Calculated properties

| Formula | Symmetry | Theory | Remark | Formation energy referenced to the Fm-3m phases of FeCo8S8 and FeCo8Se8 [meV per atom] |
|---|---|---|---|---|
| Co8FeS2Se6 | I4/mmm, tetragonal | GGA-PBEsol | doubtful: the cell and its end members may not have kept one structure | 11.16 |